Sr4Fe3IrSi4 (P-4m2); PBEsol; density of states within about 0.4 eV of the Fermi energy 0.804 states/eV per atom
Ba<sub>2</sub>ZnO<sub>3</sub> (C2/c), Mn<sub>Zn</sub>, 1 in 4; PBEsol (remark: doubtful: differences from other cells or methods may come from unequal k-meshes, smearings or other settings); highest spin moment of any atom 3.718 μB
δ-phase Y<sub>4</sub>Zr<sub>3</sub>O<sub>12</sub>, (0001) slab, 8.8 Å film; LDA (remark: doubtful: it includes the strain energy of another functional's geometry); specific surface energy 1.15 J m⁻²
Hf<sub>3</sub>TiS<sub>4</sub>Se<sub>4</sub> (P-3m1), Vac<sub>Se</sub><sup>0</sup> (next to 3 Hf), 36-atom cell; r2SCAN; calculated HOMO-LUMO gap 0.000 eV